DFT results

With HSE06@PBE, we obtain for MgZnO2 (P3m1, #156) (+1% [0001] uniaxial strain) a computed bandgap energy of 3.37 eV. When Mg0.5Zn0.5O (alloy) is measured, the band gap is 4.5 eV (film, metastable solid solution).